Computed values

cubic BeS (111)B on cubic Ge (111), fit 2 by r2SCAN+rVV10 -> separation work 0.886 J/m^2, shortest film–substrate distance 2.13 Å, interfacial dipole shift 0.125 eV